Computed values

According to PBEsol+D3(BJ), Si substituting for As (6-fold site) in a sheet of As2Se3 (12.5% Si) has a calculated maximum bandgap in the neighbourhood of the Fermi energy of 0.446 eV and a calculated ε(lowest unoccupied) − ε(highest occupied) of 0.000 eV.